Calculated properties

According to HSE06 hybrid DFT, a neutral F(i) center in ZnMgO2 in P4/mmm (32-atom host supercell) (remark: doubtful) has a computed maximum gap around the Fermi energy of 2.652 eV. When Mg0.5Zn0.5O (alloy) is measured, the band gap is 4.5 eV (film, metastable solid solution).
According to GGA-PBE, ZnGePAs in R3m has a density of electronic states g(E) within roughly 0.4 eV on either side of the Fermi level of 0.243 states/eV per atom.